Calculated properties

Task: estimate the r2SCAN meta-GGA result for LiInGeS4 in I-4.
Answer: ε_∞ (r2SCAN) 4.78

Q: What does r2SCAN meta-GGA give for NaPH2Se4 in Fdd2?
A: The ε_∞ (r2SCAN) is 5.23.

Q: What does r2SCAN meta-GGA give for cubic strontium difluoride?
A: The ε_∞ (r2SCAN) is 2.16.
In experiments on it, the electronic permittivity is 2.08 (fluorite).

Task: estimate the r2SCAN meta-GGA result for AgBrF4 in I4/mcm.
Answer: ε_∞ (r2SCAN) 3.41

Task: estimate the r2SCAN meta-GGA result for NaCuCO3 in P21/m.
Answer: ε_∞ (r2SCAN) 3.53

Task: estimate the r2SCAN meta-GGA result for Li2CeBr2Cl4 in C2/m.
Answer: ε_∞ (r2SCAN) 4.08

Q: What does r2SCAN meta-GGA give for Pb2(BO3)I in P321?
A: The ε_∞ (r2SCAN) is 4.41.

Task: estimate the r2SCAN meta-GGA result for ordered Sn0.5Ge0.5Se in Pmc2_1.
Answer: ε_∞ (r2SCAN) 14.24

Task: estimate the r2SCAN meta-GGA result for BiAsO4 (bismuth(III) arsenate) in I4_1/amd.
Answer: ε_∞ (r2SCAN) 4.45

Q: What does r2SCAN meta-GGA give for ZnWO4 (zinc tungsten oxide) in P2/c?
A: The ε_∞ (r2SCAN) is 4.91.

Task: estimate the r2SCAN meta-GGA result for RbNbB2O6 in Pmn21.
Answer: ε_∞ (r2SCAN) 3.16

Q: What does r2SCAN meta-GGA give for Cs2PoBr6 in P-3m1?
A: The ε_∞ (r2SCAN) is 3.82.

Q: What does r2SCAN meta-GGA give for LBO (LBO) in Pna2_1?
A: The ε_∞ (r2SCAN) is 2.56.

Q: What does r2SCAN meta-GGA give for cubic double perovskite Ba2ScTaO6?
A: The ε_∞ (r2SCAN) is 4.55.

Q: What does r2SCAN meta-GGA give for K2BaSnTe4 in I-42m?
A: The ε_∞ (r2SCAN) is 6.29.

Task: estimate the r2SCAN meta-GGA result for MgF6 in I4/mmm.
Answer: ε_∞ (r2SCAN) 1.84

Q: What does r2SCAN meta-GGA give for Sr2CdP2 in Pmmn?
A: The ε_∞ (r2SCAN) is 8.34.

Q: What does r2SCAN meta-GGA give for Cs3SbSe4 in R3c?
A: The ε_∞ (r2SCAN) is 3.99.

Q: What does r2SCAN meta-GGA give for BaZnO2 (barium zinc oxide) in P3_121?
A: The ε_∞ (r2SCAN) is 3.88.

Task: estimate the r2SCAN meta-GGA result for RbBr3 (rubidium tribromide) in R-3m.
Answer: ε_∞ (r2SCAN) 3.55

Q: What does r2SCAN meta-GGA give for CsSnBr3 (cesium tin tribromide) in R-3c?
A: The ε_∞ (r2SCAN) is 6.04.

Q: What does r2SCAN meta-GGA give for LuBr3 (lutetium(III) bromide) in R-3?
A: The ε_∞ (r2SCAN) is 3.47.

Task: estimate the r2SCAN meta-GGA result for cubic K2LiAlF6 in Fm-3m.
Answer: ε_∞ (r2SCAN) 2.03

Task: estimate the r2SCAN meta-GGA result for GaHfF7 in Cmme.
Answer: ε_∞ (r2SCAN) 2.42

Task: estimate the r2SCAN meta-GGA result for Li2Ge3ON4 in Cm.
Answer: ε_∞ (r2SCAN) 4.50

Q: What does r2SCAN meta-GGA give for NiSbAs in Cc?
A: The ε_∞ (r2SCAN) is 26.80.

Q: What does r2SCAN meta-GGA give for K3Cl2F5 in P-3m1?
A: The ε_∞ (r2SCAN) is 1.99.

Q: What does r2SCAN meta-GGA give for Ba2ThSnO6 in R-3?
A: The ε_∞ (r2SCAN) is 4.07.

Q: What does r2SCAN meta-GGA give for Ca4LaO(BO3)3 in Cm?
A: The ε_∞ (r2SCAN) is 3.05.

Q: What does r2SCAN meta-GGA give for TlCuZrS3 in Cmcm?
A: The ε_∞ (r2SCAN) is 9.37.

Task: estimate the r2SCAN meta-GGA result for TlAgTeO3 in Iba2.
Answer: ε_∞ (r2SCAN) 5.42

Q: What does r2SCAN meta-GGA give for Cs4HfSiP4 in C2?
A: The ε_∞ (r2SCAN) is 5.34.